Simulation summary

Within PET-OMat-S (machine-learned potential), Ti8Fe3CoIn4 (P1) is found to have an enthalpy of formation of -0.2 eV per atom.

Hf2NiAsP(10-10) (P63/mmc) (13.0 Å slab) was studied in PBEsol, where its density of states N(E) averaged over approximately EF ± 0.2 eV equals 0.344 states/eV per atom.

Within r²SCAN+SOC, IrB (Cmcm) is found to have an enthalpy of formation of -0.2 eV per atom.

Al-site Ga in MoSi2-type Au2Al (substitution level 1/16) was studied in PBEsol, where its density of states N(E) averaged over approximately EF ± 0.4 eV equals 0.250 states/eV per atom.

A neutral As monovacancy (site 4 of 4) in a sheet of GeAs2 (48 atoms per supercell) was studied in PBEsol, where its ionization energy equals 4.9 eV.

LaLuGa2O6 (R32) was studied in PBEsol, where its average high-frequency dielectric constant equals 4.883, its directionally averaged long-wavelength refractive index equals 2.210 and its extraordinary minus ordinary refractive index equals -0.063.

Within r²SCAN, neutral antisite Mo on the W sublattice in NbWMoCo5 (Amm2) (32 atoms per supercell) is found to have a density of states N(E) averaged over approximately EF ± 0.4 eV of 0.888 states/eV per atom, a near-EF spin polarization of -8.40 %, a total spin moment ms of the cell of 15.35 μ_B and a maximum spin magnetic moment on a single atom of 1.428 μ_B.

Within HSE06, B2 KF(110) (6.7 Å slab) is found to have an electron affinity of 0.6 eV.